Simulation summary

- Al0.0625Ga0.9375As0.9375Sb0.0625/Al0.625In0.375As, (001) orientation, at the in-plane lattice constant of AlAs0.625Sb0.375: HSE06 + SOC ΔEc (Al0.625In0.375As relative to Al0.0625Ga0.9375As0.9375Sb0.0625) 0.409 eV, ΔEv (Al0.0625Ga0.9375As0.9375Sb0.0625 relative to Al0.625In0.375As) 0.492 eV, calculated bandgap of Al0.0625Ga0.9375As0.9375Sb0.0625 0.771 eV, calculated bandgap of Al0.625In0.375As 1.67 eV
- GaSb/AlSb0.875As0.125, (001) orientation, at the in-plane lattice constant of InAs: HSE06 + SOC ΔEc (AlSb0.875As0.125 relative to GaSb) 0.365 eV, ΔEv (GaSb relative to AlSb0.875As0.125) 0.522 eV, calculated bandgap of GaSb 0.610 eV, calculated bandgap of AlSb0.875As0.125 1.50 eV
- GaP0.75As0.25/Ga0.625Al0.375As, (001) orientation, at the in-plane lattice constant of GaAs: HSE06 + SOC ΔEc (Ga0.625Al0.375As relative to GaP0.75As0.25) 0.144 eV, ΔEv (GaP0.75As0.25 relative to Ga0.625Al0.375As) 0.0184 eV, calculated bandgap of GaP0.75As0.25 1.65 eV, calculated bandgap of Ga0.625Al0.375As 1.81 eV
- AlSb0.125As0.875/Ga0.25In0.75As, (001) orientation, at the in-plane lattice constant of InP: HSE06 + SOC ΔEc (Ga0.25In0.75As relative to AlSb0.125As0.875) -0.788 eV, ΔEv (AlSb0.125As0.875 relative to Ga0.25In0.75As) -0.300 eV, calculated bandgap of AlSb0.125As0.875 1.54 eV, calculated bandgap of Ga0.25In0.75As 0.448 eV
- LaAlO3/SrGeO3 on LSAT(001): a dielectric-dependent hybrid + SOC (remark: this method failed a lab check: barrier for electrons) ΔEc (SrGeO3 relative to LaAlO3) -3.19 eV
- Al0.3125Ga0.6875As0.3125Sb0.6875/Al0.8125Ga0.1875As0.1875Sb0.8125, (001) orientation, at the in-plane lattice constant of GaSb: HSE06 + SOC ΔEc (Al0.8125Ga0.1875As0.1875Sb0.8125 relative to Al0.3125Ga0.6875As0.3125Sb0.6875) 0.399 eV, ΔEv (Al0.3125Ga0.6875As0.3125Sb0.6875 relative to Al0.8125Ga0.1875As0.1875Sb0.8125) 0.236 eV, calculated bandgap of Al0.3125Ga0.6875As0.3125Sb0.6875 0.729 eV, calculated bandgap of Al0.8125Ga0.1875As0.1875Sb0.8125 1.36 eV
- Ca0.5Sr0.5SnO3/KTaO3, (001) orientation, at the in-plane lattice constant of Ca0.5Sr0.5SnO3: a dielectric-dependent hybrid + SOC (remark: this method failed a lab check: barrier for electrons) ΔEc (KTaO3 relative to Ca0.5Sr0.5SnO3) -0.360 eV
- GaAs/Al0.375Ga0.625As0.3125P0.6875, (001) orientation, at the in-plane lattice constant of GaAs: HSE06 + SOC ΔEc (Al0.375Ga0.625As0.3125P0.6875 relative to GaAs) 0.0912 eV, ΔEv (GaAs relative to Al0.375Ga0.625As0.3125P0.6875) 0.408 eV, calculated bandgap of GaAs 1.30 eV, calculated bandgap of Al0.375Ga0.625As0.3125P0.6875 1.80 eV
- β-Ga1.75In0.25O3/β-In0.25Al0.75GaO3, (001) orientation, at the in-plane lattice constant of β-Ga1.75In0.25O3: a dielectric-dependent hybrid + SOC ΔEc (β-In0.25Al0.75GaO3 relative to β-Ga1.75In0.25O3) 0.539 eV, calculated bandgap of β-Ga1.75In0.25O3 4.74 eV, calculated bandgap of β-In0.25Al0.75GaO3 5.30 eV
- In0.5Al0.125Ga0.375As/Ga0.125In0.875P, (001) orientation, at the in-plane lattice constant of In0.375Ga0.625As: HSE06 + SOC ΔEc (Ga0.125In0.875P relative to In0.5Al0.125Ga0.375As) 0.171 eV, ΔEv (In0.5Al0.125Ga0.375As relative to Ga0.125In0.875P) 0.423 eV, calculated bandgap of In0.5Al0.125Ga0.375As 0.858 eV, calculated bandgap of Ga0.125In0.875P 1.45 eV
- Al0.9375In0.0625As/In0.125Al0.0625Ga0.8125As0.625P0.375, (001) orientation, at the in-plane lattice constant of Al0.625Ga0.375As: HSE06 + SOC ΔEc (In0.125Al0.0625Ga0.8125As0.625P0.375 relative to Al0.9375In0.0625As) -0.0420 eV, ΔEv (Al0.9375In0.0625As relative to In0.125Al0.0625Ga0.8125As0.625P0.375) -0.349 eV, calculated bandgap of Al0.9375In0.0625As 1.94 eV, calculated bandgap of In0.125Al0.0625Ga0.8125As0.625P0.375 1.55 eV
- In0.75Al0.1875Ga0.0625As0.75Sb0.25/Ga0.5625In0.4375Sb, (001) orientation, at the in-plane lattice constant of GaSb: HSE06 + SOC ΔEc (Ga0.5625In0.4375Sb relative to In0.75Al0.1875Ga0.0625As0.75Sb0.25) 0.502 eV, ΔEv (In0.75Al0.1875Ga0.0625As0.75Sb0.25 relative to Ga0.5625In0.4375Sb) -0.607 eV, calculated bandgap of In0.75Al0.1875Ga0.0625As0.75Sb0.25 0.431 eV, calculated bandgap of Ga0.5625In0.4375Sb 0.326 eV
- InAs0.1875P0.6875Sb0.125/GaSb, (001) orientation, at the in-plane lattice constant of GaSb: HSE06 + SOC ΔEc (GaSb relative to InAs0.1875P0.6875Sb0.125) 0.565 eV, ΔEv (InAs0.1875P0.6875Sb0.125 relative to GaSb) -0.576 eV, calculated bandgap of InAs0.1875P0.6875Sb0.125 0.600 eV, calculated bandgap of GaSb 0.589 eV
- In0.125Ga0.875N/In0.375Al0.625N on ZnO(10−10): HSE06 + SOC ΔEc (In0.375Al0.625N relative to In0.125Ga0.875N) 0.0381 eV, calculated bandgap of In0.125Ga0.875N 2.75 eV, calculated bandgap of In0.375Al0.625N 2.91 eV
- Ga0.5In0.5As/In0.3125Al0.25Ga0.4375As0.75Sb0.25, (001) orientation, at the in-plane lattice constant of InP: HSE06 + SOC ΔEc (In0.3125Al0.25Ga0.4375As0.75Sb0.25 relative to Ga0.5In0.5As) 0.329 eV, ΔEv (Ga0.5In0.5As relative to In0.3125Al0.25Ga0.4375As0.75Sb0.25) -0.150 eV, calculated bandgap of Ga0.5In0.5As 0.652 eV, calculated bandgap of In0.3125Al0.25Ga0.4375As0.75Sb0.25 0.832 eV
- In0.25Ga0.75As/Al0.4375Ga0.5625As0.75Sb0.25 on GaAs(001): HSE06 + SOC ΔEc (Al0.4375Ga0.5625As0.75Sb0.25 relative to In0.25Ga0.75As) 0.574 eV, ΔEv (In0.25Ga0.75As relative to Al0.4375Ga0.5625As0.75Sb0.25) -0.0705 eV, calculated bandgap of In0.25Ga0.75As 0.950 eV, calculated bandgap of Al0.4375Ga0.5625As0.75Sb0.25 1.45 eV
- InAs/GaAs0.125Sb0.875 on InAs(001): HSE06 + SOC ΔEc (GaAs0.125Sb0.875 relative to InAs) 0.730 eV, ΔEv (InAs relative to GaAs0.125Sb0.875) -0.542 eV, calculated bandgap of InAs 0.300 eV, calculated bandgap of GaAs0.125Sb0.875 0.487 eV
- AlAs/Cd0.5625Zn0.4375S, (110) orientation, at the in-plane lattice constant of Ge: HSE06 + SOC (remark: this method failed a lab check: barrier for electrons) ΔEc (Cd0.5625Zn0.4375S relative to AlAs) -0.598 eV
- In0.5Ga0.5P/In0.875Ga0.125P on GaAs(001): HSE06 + SOC ΔEc (In0.875Ga0.125P relative to In0.5Ga0.5P) -0.305 eV, ΔEv (In0.5Ga0.5P relative to In0.875Ga0.125P) -0.142 eV, calculated bandgap of In0.5Ga0.5P 1.94 eV, calculated bandgap of In0.875Ga0.125P 1.49 eV
- Ga0.5In0.5Sb/In0.1875Al0.8125As0.5Sb0.5, (001) orientation, at the in-plane lattice constant of GaSb: HSE06 + SOC ΔEc (In0.1875Al0.8125As0.5Sb0.5 relative to Ga0.5In0.5Sb) 0.338 eV, ΔEv (Ga0.5In0.5Sb relative to In0.1875Al0.8125As0.5Sb0.5) 0.734 eV, calculated bandgap of Ga0.5In0.5Sb 0.328 eV, calculated bandgap of In0.1875Al0.8125As0.5Sb0.5 1.40 eV
- In0.0625Al0.1875Ga0.75N/GaN, (10−10) orientation, at the in-plane lattice constant of GaN: HSE06 + SOC ΔEc (GaN relative to In0.0625Al0.1875Ga0.75N) -0.0258 eV, calculated bandgap of In0.0625Al0.1875Ga0.75N 3.31 eV, calculated bandgap of GaN 3.22 eV
- GaSb0.5625P0.4375/Ga0.9375Al0.0625P, (001) orientation, at the in-plane lattice constant of GaAs0.875P0.125: HSE06 + SOC ΔEc (Ga0.9375Al0.0625P relative to GaSb0.5625P0.4375) -0.223 eV, ΔEv (GaSb0.5625P0.4375 relative to Ga0.9375Al0.0625P) 0.900 eV, calculated bandgap of GaSb0.5625P0.4375 1.01 eV, calculated bandgap of Ga0.9375Al0.0625P 1.69 eV
- Al0.6875Ga0.3125P0.625Sb0.375/AlP0.1875As0.8125, (001) orientation, at the in-plane lattice constant of GaAs: HSE06 + SOC ΔEc (AlP0.1875As0.8125 relative to Al0.6875Ga0.3125P0.625Sb0.375) -0.147 eV, ΔEv (Al0.6875Ga0.3125P0.625Sb0.375 relative to AlP0.1875As0.8125) 0.697 eV, calculated bandgap of Al0.6875Ga0.3125P0.625Sb0.375 1.41 eV, calculated bandgap of AlP0.1875As0.8125 1.96 eV
- CaSn0.5Hf0.5O3/CaSnO3, (001) orientation, at the in-plane lattice constant of SrTiO3: a dielectric-dependent hybrid + SOC (remark: this method failed a lab check: barrier for electrons) ΔEc (CaSnO3 relative to CaSn0.5Hf0.5O3) -1.99 eV
- AlAs/GaSb0.125As0.875, (001) orientation, at the in-plane lattice constant of GaAs0.75Sb0.25: HSE06 + SOC ΔEc (GaSb0.125As0.875 relative to AlAs) -0.260 eV, ΔEv (AlAs relative to GaSb0.125As0.875) -0.700 eV, calculated bandgap of AlAs 1.83 eV, calculated bandgap of GaSb0.125As0.875 0.873 eV
- Al0.125Ga0.875N/Al0.375Ga0.625N on AlN(0001): HSE06 + SOC ΔEc (Al0.375Ga0.625N relative to Al0.125Ga0.875N) 0.312 eV, calculated bandgap of Al0.125Ga0.875N 3.58 eV, calculated bandgap of Al0.375Ga0.625N 4.13 eV
- In0.6875Ga0.3125As/In0.375Al0.625As0.5Sb0.5 on In0.9375Al0.0625As(001): HSE06 + SOC ΔEc (In0.375Al0.625As0.5Sb0.5 relative to In0.6875Ga0.3125As) 1.04 eV, ΔEv (In0.6875Ga0.3125As relative to In0.375Al0.625As0.5Sb0.5) -0.0388 eV, calculated bandgap of In0.6875Ga0.3125As 0.258 eV, calculated bandgap of In0.375Al0.625As0.5Sb0.5 1.26 eV
- Cd0.5Zn0.5Se/Zn0.375Cd0.1875Mg0.4375Se, (001) orientation, at the in-plane lattice constant of InP: HSE06 + SOC ΔEc (Zn0.375Cd0.1875Mg0.4375Se relative to Cd0.5Zn0.5Se) 0.450 eV, ΔEv (Cd0.5Zn0.5Se relative to Zn0.375Cd0.1875Mg0.4375Se) 0.319 eV, calculated bandgap of Cd0.5Zn0.5Se 1.75 eV, calculated bandgap of Zn0.375Cd0.1875Mg0.4375Se 2.52 eV
- In0.375Al0.625As0.5625Sb0.4375/AlSb, (001) orientation, at the in-plane lattice constant of GaSb: HSE06 + SOC ΔEc (AlSb relative to In0.375Al0.625As0.5625Sb0.4375) 0.436 eV, ΔEv (In0.375Al0.625As0.5625Sb0.4375 relative to AlSb) -0.112 eV, calculated bandgap of In0.375Al0.625As0.5625Sb0.4375 1.13 eV, calculated bandgap of AlSb 1.46 eV
- InP0.25As0.75/InP0.625As0.375, (001) orientation, at the in-plane lattice constant of InAs0.25P0.75: HSE06 + SOC ΔEc (InP0.625As0.375 relative to InP0.25As0.75) 0.176 eV, ΔEv (InP0.25As0.75 relative to InP0.625As0.375) 0.206 eV, calculated bandgap of InP0.25As0.75 0.564 eV, calculated bandgap of InP0.625As0.375 0.945 eV
- Cd0.875Zn0.125Te/Mg0.75Zn0.25Te, (001) orientation, at the in-plane lattice constant of Zn0.25Cd0.75Te: HSE06 + SOC ΔEc (Mg0.75Zn0.25Te relative to Cd0.875Zn0.125Te) 0.729 eV, ΔEv (Cd0.875Zn0.125Te relative to Mg0.75Zn0.25Te) 0.540 eV, calculated bandgap of Cd0.875Zn0.125Te 1.30 eV, calculated bandgap of Mg0.75Zn0.25Te 2.57 eV
- AlAs/Ga0.9375Al0.0625As, (001) orientation, at the in-plane lattice constant of AlP0.75Sb0.25: HSE06 + SOC ΔEc (Ga0.9375Al0.0625As relative to AlAs) -0.0157 eV, ΔEv (AlAs relative to Ga0.9375Al0.0625As) -0.553 eV, calculated bandgap of AlAs 1.95 eV, calculated bandgap of Ga0.9375Al0.0625As 1.38 eV